DFT results

When the Zn-Ga pair (Zn_Al–Ga_Al) in AlN (charge 0, spin 1/2, about Cs symmetry, nucleus: Al with 4 N at 1.89 to 1.90 Å, 2.89 Å from the atom with the most spin) is calculated with r²SCAN on HSE06 geometries, the ²⁷Al quadrupolar coupling constant is 1.53 MHz and the spin density integrated over the atom's Voronoi cell is -0.003 electrons.